* monoclinic LaY$_2$Tl$_3$S$_3$TeSe$_2$ (space group Cm): MACE-MPA-0 (machine-learned potential) aggregate shear-wave velocity V$_S$ 1.575 km/s, θ$_D$ from elastic constants 167.8 K